KH3NBr [P2_1] by PBEsol -> K-site bond distance averaged over the first neighbor shell 2.776 angstrom